Formula, Symmetry, Functional, Result
orthorhombic cobalt copper tin germanide Co₂CuSnGe, "Pmma, #51", DFT (r2SCAN), mean Bader basin volume (Co) 11.7 Å³; mean Bader basin volume (Cu) 12.5 Å³; mean Bader basin volume (Sn) 17.7 Å³; mean Bader basin volume (Ge) 15.8 Å³
triclinic CaSb₂F₁₂, "P1̄, #2", hybrid DFT (HSE06), theoretical band gap 7.5 eV
orthorhombic gold bismuth antimonide Au₄BiSb, "Amm2, #38", DFT (r2SCAN), nearest neighbours (Au–Au) 2.84 Å; nearest neighbours (Au–Sb) 2.85 Å; nearest neighbours (Au–Bi) 2.96 Å
orthorhombic Mo-Co-Ni compound MoCoNi₂, "Cmcm, #63", DFT (r2SCAN), elastic constant (C11) 381 GPa; elastic constant (C12) 141 GPa; elastic constant (C13) 137 GPa; elastic constant (C22) 372 GPa; elastic constant (C23) 171 GPa; elastic constant (C33) 434 GPa
hexagonal Hf-Au-Zn compound HfAuZn, "P6₃/mmc, #194", DFT (r2SCAN), energy of formation -0.4 eV/atom
triclinic calcium chromium nitride Ca₃Cr₃N₅, "P1̄, #2", DFT (r2SCAN), bulk modulus 114 GPa
Ti2Co4Ga3, P-3m1, DFT (r2SCAN), energy of formation -0.4 eV/atom
orthorhombic barium gold tin sulfide BaAu₂SnS₄, "C222₁, #20", r2SCAN+rVV10, elastic constant (C44) 11.6 GPa; elastic constant (C55) 22.8 GPa; elastic constant (C66) 17.1 GPa